First-principles data

| Compound | Functional | Remark | Result |
|---|---|---|---|
| hexagonal Cr$_2$AlC(0001) on tetragonal Ti$_2$N(110) | r²SCAN+rVV10 | - | W$_{sep}$ 4.20 J/m²; shortest interatomic distance across the interface 2.23 Å; V$_{CPD}$ 1.29 eV |
| L12 VRh$_3$(110) on orthorhombic Y$_3$TaO$_7$(100), fit 2 | r²SCAN+rVV10 | this method failed a lab check: work of separation | W$_{sep}$ 2.25 J/m² |